DFT results

We ran r2SCAN meta-GGA on Nb₆Ta₂Ti (No. 12) and found that its 3d-projected electron count per Ti site in the occupied bands is 2.7, its EF-referenced center of mass of the occupied Ti 3d partial DOS is -1.25 eV, its 5d-projected electron count per Ta site in the occupied bands is 3.9, its EF-referenced center of mass of the occupied Ta 5d partial DOS is -1.70 eV, its 4d-projected electron count per Nb site in the occupied bands is 4.3 and its EF-referenced center of mass of the occupied Nb 4d partial DOS is -1.66 eV.